compound & case & functional & remark & isotropic hyperfine coupling constant of ¹⁷⁷Hf [MHz] & axial part (A∥ − A_iso)/2 of the ¹⁷⁷Hf hyperfine tensor [MHz] \\
\hline
monoclinic hafnium(IV) oxide & Tc atom occupying a Hf lattice site, charge +2, spin 1/2, about C1 symmetry, nucleus: Hf with 7 O at 2.04 to 2.25 Å, 3.42 Å from the atom with the most spin & PBEsol on HSE06 geometries & hardly checked against measurements for such a metal; the isotropic part lacks core polarization & 22.2 & 1.98 \\